Task: estimate the PBEsol+D3(BJ) result for Ga2Al4P3As3 (Pm) (-1.5% biaxial strain in the (001) plane, other dimensions held).
Answer: theoretical E_g (direct) 1.236 eV

Task: estimate the vdW-DF2 result for La2Zr2S7 (lanthanum zirconium sulfide) (Fd-3m).
Answer: theoretical E_g (direct) 1.460 eV